| Formula | Space group | System | Theory | Distance from the Pd atom to its nearest neighbour, P (charge +2) [Å] | Displacement of the Pd atom from the lattice site (charge +2) [Å] | Distance from the Pd atom to its nearest neighbour, P (charge -2) [Å] | Displacement of the Pd atom from the lattice site (charge -2) [Å] |
|---|---|---|---|---|---|---|---|
| GaAl3P4 | P-43m | Pd on Al's site, an ordered alloy | DFT (r2SCAN) | 2.34 | 0.05 | 2.36 | 0.02 |